crystal & symmetry & system & theory & magnetic moment of Mn (in the lowest state) [μB] \\
\hline
cubic TiC & Fm-3m, no. 225 & manganese diffusing interstitially & optB86b-vdW on r2SCAN geometries & 0.85 \\